Simulation summary

Measurements on FePd3 (Pm-3m) find a saturation moment per atom of 1 μB (Cu3Au type, approximate value). r²SCAN gives L12 FePd₃ a net spin moment of 1.11 μB/atom.

r2SCAN+rVV10 predicts that holmium oxysulfate (space group C2/c) (remark: 4f moments left out) has a net spin moment of 0.00 μB/atom.

r2SCAN+D4 predicts that Ge₅Te₆ (space group C2/m) has a net spin moment of 0.00 μB/atom.

r²SCAN gives Sc₆Zr₂O (space group P3̄m1) a net spin moment of 0.00 μB/atom.

r²SCAN predicts that glaserite-type K₃ScV₂O₈ has a net spin moment of 0.00 μB/atom.

r²SCAN predicts that Y₁₁Mg₉Ni₄ (space group Cmmm) (remark: the magnetic order is undecided) has a net spin moment of 0.05 μB/atom.

r²SCAN gives Ca₂Hf₇O₁₆ (space group R3̄) a net spin moment of 0.00 μB/atom.

r2SCAN+rVV10 predicts that BaTiSi3O9 (space group P-6c2) has a net spin moment of 0.00 μB/atom.

HSE06 gives Ca₂GaSnN (space group P2₁/m) a net spin moment of 0.00 μB/atom.

r²SCAN gives Fe₄Pt₅ (space group I4/mmm) (remark: the magnetic order is undecided) a net spin moment of 1.66 μB/atom.

r2SCAN+rVV10 predicts that Pd₃Ag₅ (space group R3̄m) has a net spin moment of 0.00 μB/atom.

r²SCAN predicts that PtAu (space group P4/mmm) has a net spin moment of 0.00 μB/atom.

r²SCAN gives Cu₂CdSiTe₂S₂ (space group C2) a net spin moment of 0.00 μB/atom.

r²SCAN gives Ac₄Ir₆O₁₉ (space group I23) a net spin moment of 0.00 μB/atom.

r2SCANh predicts that trisodium antimonate (space group P2/c) has a net spin moment of 0.00 μB/atom.

r²SCAN predicts that Dy₂O₂(CN₂) (space group P3̄m1) (remark: 4f moments left out) has a net spin moment of 0.00 μB/atom.

r²SCAN predicts that CaLa₂Bi₂ (space group P4/mbm) has a net spin moment of 0.00 μB/atom.

r²SCAN predicts that Sr₂Cu₂In (space group Immm) has a net spin moment of 0.00 μB/atom.

r²SCAN predicts that HgTl₆ (space group R3̄) has a net spin moment of 0.00 μB/atom.

r²SCAN gives Zr4Fe2N (space group Fd-3m) a net spin moment of 0.00 μB/atom.

r²SCAN predicts that boron sillenite (Bi₁₂BO₂₀) has a net spin moment of 0.03 μB/atom.

r²SCAN gives Be₂Ge₂As₃P (space group C2) a net spin moment of 0.00 μB/atom.

r2SCANh gives β-lutetium disilicate a net spin moment of 0.00 μB/atom.

r²SCAN predicts that Sr₄Nb₂O₉ (space group P3̄c1) has a net spin moment of 0.00 μB/atom.